Computed values

We ran r2SCAN-D4/SMD//B3LYP-D4 on aqueous Ga-As scission with HF as the etching species (Ga(OH)2(H2O)-AsH2 cluster for GaAs) (plus 3 explicit H2O, etchant conc. 1 M, route beginning with attachment of the incoming group to the metal) (remark: this method missed its lab check; the metal has fewer neighbors than in many solids, so may react far more easily than its film; the metal may hold too few waters; ωB97M-V's barriers on metals are below measured ones) and found that its Gibbs energy of activation at 25 °C taken as the largest increase from the reactants or any preceding minimum is 67.6 kJ/mol and its log10 of the Eyring rate constant per bond (s⁻¹) at 25 °C and 1 M etchant is 1.0.

When the rupture of the Ge–H bond in GeH(GeH3)2-H (a cluster representing germanium) on reaction with HF2⁻ in aqueous medium (4 more waters included explicitly, 1 mol dm⁻³ etchant, proceeds directly with no adduct) is calculated with PBE0-D3(BJ)/SMD//B3LYP-D4 (remark: this method missed its lab check; ωB97M-V's barriers for Ge and SiGe are far above those from measured etch rates), the Gibbs energy of activation at 25 °C taken as the largest increase from the reactants or any preceding minimum is 133.8 kJ/mol and the log10 of the Eyring rate constant per bond (s⁻¹) at 25 °C and 1 M etchant is -10.6.